Relaxed structures from a DFT study of the reaction GaCl3(g) → GaCl2* + Cl* (dissociative adsorption; GaCl2 goes to the P atom and Cl to the In atom) at two bonded surface atoms (bare In and bare P) on clean InP(110)

They can include metastable forms and reference structures, such as a clean host or a free molecule. Learned potentials proposed many of the starting structures, and made any amorphous part.

A slab (Cl3GaH12In30P30), relaxed in r2SCAN+rVV10 with the first 24 atoms held:
76
Lattice="12.4857 0 0 0 11.7716 0 0 0 25" pbc="T T F"
H 0 1.01 6
H 4.162 1.01 6
H 8.324 1.01 6
H 0 6.896 6
H 4.162 6.896 6
H 8.324 6.896 6
H 2.081 3.589 6.261
H 6.243 3.589 6.261
H 10.405 3.589 6.261
H 2.081 9.475 6.261
H 6.243 9.475 6.261
H 10.405 9.475 6.261
In 0 0 7.429
In 4.162 0 7.429
In 8.324 0 7.429
P 2.081 4.414 7.429
P 6.243 4.414 7.429
P 10.405 4.414 7.429
In 0 5.886 7.429
In 4.162 5.886 7.429
In 8.324 5.886 7.429
P 2.081 10.3 7.429
P 6.243 10.3 7.429
P 10.405 10.3 7.429
P 4.164 1.384 9.536
P 8.324 1.388 9.539
P 12.483 1.384 9.536
In 2.081 2.85 9.456
In 6.243 2.864 9.481
In 10.404 2.864 9.482
P 4.167 7.283 9.528
P 8.324 7.272 9.534
P 12.481 7.283 9.528
In 2.081 8.753 9.482
In 6.25 8.755 9.482
In 10.397 8.755 9.482
P 2.081 4.335 11.541
P 6.253 4.304 11.603
P 10.395 4.304 11.604
In 4.182 5.793 11.568
In 8.324 5.808 11.597
In 12.465 5.793 11.568
P 2.081 10.178 11.598
P 6.252 10.185 11.598
P 10.395 10.185 11.599
In 4.169 11.653 11.579
In 8.324 11.682 11.598
In 12.479 11.653 11.579
In 2.081 2.766 13.552
P 0 7.298 13.646
P 4.162 7.299 13.646
P 4.173 1.354 13.651
P 8.324 1.385 13.696
P 12.474 1.354 13.651
In 6.234 2.847 13.742
In 10.413 2.846 13.743
P 8.323 7.317 13.674
In 2.08 8.8 13.79
In 6.234 8.81 13.791
In 10.413 8.809 13.792
In 8.324 5.422 15.313
In 4.344 5.461 15.317
In 12.305 5.46 15.317
In 8.323 11.275 15.394
In 0.05 11.407 15.532
In 4.111 11.407 15.532
P 2.082 4.303 15.648
P 6.292 4.111 16.005
P 10.356 4.111 16.005
P 2.08 10.001 15.996
P 6.217 10.07 16.005
P 10.43 10.07 16.006
Cl 0.281 1.478 17.485
Cl 3.882 1.477 17.485
Ga 2.082 2.85 17.463
Cl 2.083 3.879 19.343
